MgHgTeSe (R3m), temperature: 300, mass of: Hg, mass: 112.4; Boltzmann equation in r2SCAN+rVV10, with Hg's mass set to 112.4; mean lattice thermal conductivity at 300 K by the Boltzmann equation in r2SCAN, with one element's mass changed: 1.76 W/(m K); lattice thermal conductivity in its best direction at 300 K by the Boltzmann equation in r2SCAN, with one element's mass changed: 2.12 W/(m K); lattice thermal conductivity in its worst direction at 300 K by the Boltzmann equation in r2SCAN, with one element's mass changed: 1.03 W/(m K); ratio of the best direction's lattice thermal conductivity to the worst's at 300 K by the Boltzmann equation in r2SCAN, with one element's mass changed: 2.06; mean lattice thermal conductivity with one isotope of each element at 300 K by the Boltzmann equation in r2SCAN, with one element's mass changed: 1.78 W/(m K); mean width of the phonons, as a share of their frequency, at 300 K by the Boltzmann equation in r2SCAN, with one element's mass changed: 6.77 %
Zn2GeSiN4 (P21), temperature: 300, mass of: Si, mass: 72.6; Boltzmann equation in r2SCAN, with Si's mass set to 72.6; mean lattice thermal conductivity at 300 K by the Boltzmann equation in r2SCAN, with one element's mass changed: 56.56 W/(m K); lattice thermal conductivity in its best direction at 300 K by the Boltzmann equation in r2SCAN, with one element's mass changed: 61.62 W/(m K); lattice thermal conductivity in its worst direction at 300 K by the Boltzmann equation in r2SCAN, with one element's mass changed: 53.88 W/(m K); ratio of the best direction's lattice thermal conductivity to the worst's at 300 K by the Boltzmann equation in r2SCAN, with one element's mass changed: 1.14; mean lattice thermal conductivity with one isotope of each element at 300 K by the Boltzmann equation in r2SCAN, with one element's mass changed: 59.75 W/(m K); mean width of the phonons, as a share of their frequency, at 300 K by the Boltzmann equation in r2SCAN, with one element's mass changed: 0.75 %
GaMg₂SbO₆ (R3), temperature: 300, mass of: Mg, mass: 96.0; Boltzmann equation in r2SCAN, with Mg's mass set to 96; mean lattice thermal conductivity at 300 K by the Boltzmann equation in r2SCAN, with one element's mass changed: 9.90 W/(m K); lattice thermal conductivity in its best direction at 300 K by the Boltzmann equation in r2SCAN, with one element's mass changed: 10.04 W/(m K); lattice thermal conductivity in its worst direction at 300 K by the Boltzmann equation in r2SCAN, with one element's mass changed: 9.61 W/(m K); ratio of the best direction's lattice thermal conductivity to the worst's at 300 K by the Boltzmann equation in r2SCAN, with one element's mass changed: 1.05; mean lattice thermal conductivity with one isotope of each element at 300 K by the Boltzmann equation in r2SCAN, with one element's mass changed: 10.14 W/(m K); mean width of the phonons, as a share of their frequency, at 300 K by the Boltzmann equation in r2SCAN, with one element's mass changed: 1.61 %
CaAl9ZrO15(BO3) (P63/m), temperature: 300, mass of: Zr, mass: 178.5; Boltzmann equation in r2SCAN, with Zr's mass set to 178.5; mean lattice thermal conductivity at 300 K by the Boltzmann equation in r2SCAN, with one element's mass changed: 5.40 W/(m K); lattice thermal conductivity in its best direction at 300 K by the Boltzmann equation in r2SCAN, with one element's mass changed: 7.15 W/(m K); lattice thermal conductivity in its worst direction at 300 K by the Boltzmann equation in r2SCAN, with one element's mass changed: 4.52 W/(m K); ratio of the best direction's lattice thermal conductivity to the worst's at 300 K by the Boltzmann equation in r2SCAN, with one element's mass changed: 1.58; mean lattice thermal conductivity with one isotope of each element at 300 K by the Boltzmann equation in r2SCAN, with one element's mass changed: 5.52 W/(m K); mean width of the phonons, as a share of their frequency, at 300 K by the Boltzmann equation in r2SCAN, with one element's mass changed: 1.28 %